Simulation summary

Eu2 H6 Na1 Re1 (#225) by DFT-r2SCAN -> formation enthalpy -0.47 eV/atom
Ir1 Na1 O6 Ru1 (#149) by r2SCAN+rVV10 -> mass per unit volume 6.15 g/cm3, ΔE vs. competing phases 47 meV per atom, cohesive energy 4.70 eV/atom
B2 O4 Sr1 (#15) by DFT-HSE06 -> theoretical minimum direct band gap 6.92 eV
AgTcCl6 (C2) by HSE06+D3 -> theoretical minimum direct band gap 0.77 eV, mass per unit volume 3.89 g/cm3
Ba3 O8 Ti1 W1 (#160) by DFT-r2SCAN -> average volume per atom 16.9 A^3/atom
Cl1 H2 Lu1 O2 (#11) by r2SCAN+D4 -> mass per unit volume 5.97 g/cm3, ΔE vs. competing phases -40 meV per atom
Ag1 Br4 Cu1 (#15) by rev-vdW-DF2 -> mass per unit volume 5.31 g/cm3, ΔE vs. competing phases 15 meV per atom, electronic DOS g(E$_F$) 0.73 per eV per atom
Cs1 Cu1 O1 (#139) by DFT-PBE -> net magnetic moment μ 0.00 μB per atom
Ca1 Hf1 N2 (#194) by DD-r2SCANH with spin-orbit coupling -> theoretical band gap 1.80 eV
Cl6 Cs1 Ni1 W1 (#156) by r2SCAN+U+rVV10 -> mass per unit volume 3.66 g/cm3, ΔE vs. competing phases 49 meV per atom
Sc1 Si1 Ti1 (#189) by DFT-PBE -> net magnetic moment μ 0.00 μB per atom
Co1 Fr2 O3 (#63) by r2SCAN+U -> net magnetic moment μ 0.00 μB per atom